ordered BaAs2.5P0.5 [Cm, monoclinic] by r2SCAN => transverse wave speed cT in a polycrystalline solid 2.091 km s⁻¹, ΘD (elastic) 228.6 K
Sm3YRh4 [Im-3m, cubic] by PET-OMat-S (machine-learned potential) => transverse wave speed cT in a polycrystalline solid 1.874 km s⁻¹, ΘD (elastic) 226.8 K
ordered Cd0.25Hg0.25Zn0.5Te0.75Se0.25 [Pm, monoclinic] by PBEsol => transverse wave speed cT in a polycrystalline solid 1.682 km s⁻¹, ΘD (elastic) 181.5 K
ordered Cs0.5K0.5MgSb0.5As0.5 [Imm2, orthorhombic] by PET-MAD-S 1.6 (machine-learned potential) => transverse wave speed cT in a polycrystalline solid 2.004 km s⁻¹, ΘD (elastic) 207.1 K
HfSc2Ru2Ga [I4/mmm, tetragonal] by PET-OMAD-S (machine-learned potential) => transverse wave speed cT in a polycrystalline solid 2.765 km s⁻¹, ΘD (elastic) 358.0 K
Li4Sr4BiSb3 [I4mm, tetragonal] by r2SCAN => transverse wave speed cT in a polycrystalline solid 2.323 km s⁻¹, ΘD (elastic) 250.9 K
Hf5TiSi6 [C2] by r2SCAN => transverse wave speed cT in a polycrystalline solid 3.300 km s⁻¹, ΘD (elastic) 427.3 K
NbVO5 [P21/m] by PBEsol => transverse wave speed cT in a polycrystalline solid 3.397 km s⁻¹, ΘD (elastic) 483.1 K
Fe4CoNi3Pt4 [Imm2, orthorhombic] by MACE-MPA-0 (machine-learned potential) => transverse wave speed cT in a polycrystalline solid 2.625 km s⁻¹, ΘD (elastic) 371.0 K
ordered La4Si0.5Ge0.5P2Se [P-1, triclinic] by PET-MAD-S 1.6 (machine-learned potential) => transverse wave speed cT in a polycrystalline solid 2.607 km s⁻¹, ΘD (elastic) 282.1 K
AgSnInSe3 [Cmcm, orthorhombic] by PBEsol => transverse wave speed cT in a polycrystalline solid 1.672 km s⁻¹, ΘD (elastic) 192.2 K
ordered PbSbO2I0.5Cl0.5 [Amm2, orthorhombic] by r2SCAN => transverse wave speed cT in a polycrystalline solid 1.756 km s⁻¹, ΘD (elastic) 211.3 K
Zr2PtGeSi [C2/m, monoclinic] by PBEsol => transverse wave speed cT in a polycrystalline solid 2.893 km s⁻¹, ΘD (elastic) 373.2 K
Co4Pt [I4/m] by PBEsol => transverse wave speed cT in a polycrystalline solid 2.901 km s⁻¹, ΘD (elastic) 428.5 K
Cs2KNa3I6 [Cm] by MACE-MPA-0 (machine-learned potential) => transverse wave speed cT in a polycrystalline solid 1.228 km s⁻¹, ΘD (elastic) 115.6 K
ordered HgSi0.25Ge0.75S [Cm, monoclinic] by PET-OMAD-S (machine-learned potential) => transverse wave speed cT in a polycrystalline solid 1.278 km s⁻¹, ΘD (elastic) 151.7 K
Pt4Mg5Ga [C2/m, monoclinic] by PET-OMat-S (machine-learned potential) => transverse wave speed cT in a polycrystalline solid 2.002 km s⁻¹, ΘD (elastic) 253.0 K
Rb4Al2InGa3 [Cm] by PET-OMat-S (machine-learned potential) => transverse wave speed cT in a polycrystalline solid 1.836 km s⁻¹, ΘD (elastic) 188.8 K
Ru3Co3Rh2 [Pmm2, orthorhombic] by MACE-MPA-0 (machine-learned potential) => transverse wave speed cT in a polycrystalline solid 3.406 km s⁻¹, ΘD (elastic) 482.0 K
In2TiF6 [C2/m, monoclinic] by PBEsol => transverse wave speed cT in a polycrystalline solid 1.297 km s⁻¹, ΘD (elastic) 166.7 K
CsRbCdNiF6 [F-43m, cubic] by HSE06 (remark: not the ground state) => transverse wave speed cT in a polycrystalline solid 2.499 km s⁻¹, ΘD (elastic) 329.7 K
Mn5Fe7Co2Ge2 [Pm, monoclinic] by MACE-MPA-0 (machine-learned potential) => transverse wave speed cT in a polycrystalline solid 2.703 km s⁻¹, ΘD (elastic) 395.3 K
Lu2ScCuO6 [P-1, triclinic] by MACE-MPA-0+D3(BJ) (machine-learned potential) => transverse wave speed cT in a polycrystalline solid 3.115 km s⁻¹, ΘD (elastic) 456.3 K
ordered Sr4Te1.5Se1.5 [C2/m, monoclinic] by PET-OMAD-S (machine-learned potential) => transverse wave speed cT in a polycrystalline solid 1.987 km s⁻¹, ΘD (elastic) 197.2 K